{"formula": "cleavage of the Ge–Ge bond in the Ge cluster model GeH₂(GeH₃)-GeH₃ by aqueous HF₂⁻", "case": "6 further explicit waters, etchant at 1 mol/L, direct path with no adduct", "xc": "LC-ωPBE-D3(BJ)/SMD//B3LYP-D4", "remark": "this method missed its lab check; the change with temperature is unreliable; rough, as its top isn't a saddle; ωB97M-V's barriers for Ge and SiGe are far above those from measured etch rates", "log10 of the per-bond transition state theory rate in s⁻¹ at 80 °C in 1 M etchant": -13.2}
{"formula": "O vacancy near the monoclinic-HfO₂(001)/amorphous-SiO₂ interface", "case": "2.2 Å into the amorphous SiO2 from interface 1, total charge 0, reaction: among the atoms of Si-Si + NH3, a step that breaks Si-Si and N-H and forms Hf-O, Hf-N, Hf-O, Si-O and Si-H", "xc": "HSE06", "remark": "one path at one site in one model; not checked against measurements", "reaction energy [eV]": -2.26}
{"formula": "InAs", "sg": "F-43m", "case": "under a constant hydrostatic pressure of 4 GPa, in tension along [111], other stresses relaxed, stress and strain counted from the hydrostatic state", "xc": "r2SCAN", "transverse strain along [1-10] at 1% tensile strain [%]": -0.3, "transverse strain along [1-10] at 2.5% tensile strain [%]": -0.7, "transverse strain along [1-10] at 5% tensile strain [%]": -1.3, "transverse strain along [1-10] at 7.5% tensile strain [%]": -1.8, "transverse strain along [1-10] at 10% tensile strain [%]": -2.3, "transverse strain along [1-10] at 12.5% tensile strain [%]": -2.7}
{"formula": "formation of SiH₃* and HBr* from SiH₄* and Br* on Si-terminated MoSi₂(10-11) (hexagonal phase)", "xc": "rev-vdW-DF2", "remark": "not checked against measurements; the surface itself rearranges", "energy of reaction with all species adsorbed separately [eV]": 0.60}
{"formula": "otherwise clean GaP(001) with the (2×4) mixed-dimer reconstruction", "case": "reaction Cl* → Cl(g) (desorption of a radical) at a surface Ga atom, a neighbouring P bears nothing, 2.36 nm² cell", "xc": "RPBE//r²SCAN+rVV10", "remark": "not checked against measurements", "E_des [eV]": 2.51}
{"formula": "carbon vacancy close to the interface between a SiO₂ overlayer and 4H-SiC(1-100)", "case": "3.8 Å into the 4H-SiC from interface 2, at a site bonded to 4 Si", "xc": "HSE06", "remark": "one site in one model; this method missed its lab check; includes rebonding", "fixed-geometry 0 → -1 level above the valence-band edge of 4H-SiC [eV]": 3.27, "lattice relaxation energy following the vertical 0 → -1 transition [eV]": 0.57, "fixed-geometry -1 → 0 level above the valence-band edge of 4H-SiC [eV]": 2.03, "lattice relaxation energy following the vertical -1 → 0 transition [eV]": 0.66, "ΔQ between the relaxed geometries of charge states 0 and -1 [amu^½ Å]": 5.7}
{"formula": "4H-SiC", "sg": "P63mc", "case": "S on Si's site, 4H polytype, charge -1, spin 1/2, on the quasi-cubic site of Si, about Cs symmetry, nucleus: Si with 4 C at 1.88 to 1.89 Å, 3.47 Å from the atom with the most spin, mean of 2 alike", "xc": "HSE06", "local spin population from Voronoi analysis [electrons]": 0.002, "s-projected spin magnetization within the atom's PAW sphere [electrons]": 0.002}
{"formula": "reaction Ru(C6H6)(chd)* → Ru(C6H6)* + chd* on Ru(10-15) precovered with 5.9 CO per nm²", "case": "1.69 nm² cell, chd: 1,3-cyclohexadiene", "xc": "harmonic transition-state theory on rev-vdW-DF2", "remark": "this method missed its lab check on clean surfaces' barriers; an adsorbate's ring lies on the surface, and has nearly left its metal; the barrier may be too high, as the path starts above the reactants' lowest state; DFT didn't follow the whole path; may be too fast, as any rise to the separated fragments isn't counted", "log10 of the rate constant of the forward reaction in s⁻¹ at 200 °C": -3.6, "log10 of the rate constant of the forward reaction in s⁻¹ at 300 °C": -0.7, "log10 of the rate constant of the forward reaction in s⁻¹ at 400 °C": 1.4}
{"formula": "thermal ALD of TaN on N-terminated ε-TaN(10-11) from TaI5, then H2, then NH3", "case": "doses: 10 Pa for 2 s then 100 Pa for 10 s then 100 Pa for 10 s, with 5 s purges", "xc": "a mean-field microkinetic model on RPBE//rev-vdW-DF2 (worse than guessing on published processes)", "remark": "this model missed its lab check; the model lacks some of a nitride's states, so a lack of growth may be false; no growth of TaN; that may be false, as this functional puts deposition too far uphill", "net per-cycle N growth at 100 °C [atoms/nm²]": 0.00, "net per-cycle Ta growth at 100 °C [atoms/nm²]": 0.00}
{"formula": "Ir(hexafluoroacetylacetonate)(CO)₂ fragment on Ir(100)", "case": "hfac: hexafluoroacetylacetonate", "xc": "rev-vdW-DF2", "remark": "this method missed its lab check", "adsorption energy (negative values indicate binding) [eV]": -3.51, "formation energy E_f with respect to solid iridium and gaseous CH₄, H₂O, HF and H₂ [eV]": 10.65}
{"formula": "bare (0001) surface of α-Al₂O₃", "case": "ordered monolayer of the carboxylic acid C12H22O2 (R-COOH → RCOO* + H*, R = undec-10-enyl, H* on a surface anion), 3.41 molecules per nm², 2 per cell", "xc": "rev-vdW-DF2", "remark": "this kind of calculation missed its lab check; such changes were mostly too negative", "work function change upon coating (vacuum level shift, no band bending) [eV]": -0.63}
{"formula": "2H-moly disulfide", "sg": "P6₃/mmc", "case": "Re–C complex (Re_Mo–C_S), 2H polytype, at the measured lattice, charge +1, Cs symmetry", "xc": "r2SCAN", "carbon–rhenium bond distance in the defect center [Å]": 2.002, "net μ_spin [μ_B]": 0}
{"formula": "hydroxylated bixbyite In2O3(111), with 3.4 bridging OH per nm²", "case": "surface In atom (bonded to 5 O; 1.5 Å below the adsorbate-free surface's top heavy atom) beside the adsorbed product of the step O-H* + MgCp2 → O-Mg(C5H5)* + CpH, coverage 0.56 per nm²", "xc": "HSE06 ΔSCF on r²SCAN+rVV10 geometries", "remark": "its lab check passed, but had no case like this; its calibration, in a metal, may not carry over; the product may have lower forms", "In 3d5/2 binding energy (referenced to the vacuum level of the adsorbate-free surface, calibrated to one measured line) [eV]": 448.82}
{"formula": "elemental silicon", "sg": "Fd-3m", "case": "Mo_Si at the extrinsic Frank partial, Burgers vector 1/3⟨111⟩, line along ⟨110⟩, fault plane (111), core structure: 5/7 ring, with every atom fourfold, one defect per 15.4 Å of line", "xc": "HSE06 on r²SCAN geometries", "remark": "the same calculation in r2SCAN missed its lab check", "segregation energy to the dislocation for charge state 0, sign chosen so that positive means attraction [eV]": 1.59}
{"formula": "quartz (silicon(IV) oxide)", "sg": "P3₂21", "case": "vacancy–F complex (V_O–F_O), net spin 0 μB at charge +3 and 1 μB at charge +2, in a metastable form at charge +2", "xc": "DD-r²SCAN", "remark": "one charge is never the lowest (negative U); the pair isn't bound at some charges; an unsure charge correction; one vibration describes it poorly; from an extrapolated curve; such values missed their lab check", "HR factor, q = +2, starting at the q = +3 geometry": 210}
{"formula": "Mn substituting for Ru at the Σ5 (210)[001] symmetric tilt grain boundary in CsCl-type RuAl", "case": "0.84 solute atoms per nm²", "xc": "PBEsol + Landauer transport", "remark": "the same calculation in r2SCAN missed its lab check on pure metals' clean boundaries; what a magnetic solute adds depends strongly on the functional; may not be converged", "specific resistance of the spin-up channel [fΩ m²]": 3.69, "spin-down specific resistance [fΩ m²]": 3.74}